Computed values

## RbNbOI₄ (space group C2, monoclinic)
optB86b-vdW results
D_calc: 4.97 g/cm3
formation energy with respect to competing phases: 11 meV per atom

## LaB3N4 (space group P-62c)
r2SCAN, of the electrons alone, at long wavelengths results
index of refraction: 2.360
optical anisotropy Δn: 0.002